Compound & Space group & Case & Theory & μ(Nb) [Bohr magnetons] & Relaxation volume ΔV_rel [Å^3] & Minimum Nb-N distance [angstrom] \\
\hline
Ti₂N & P4₂/mnm, #136 & single additional Nb atom, having taken the site of one Ti, which it pushed off & r2SCAN meta-GGA & 0 & 13.7 & 2.10 \\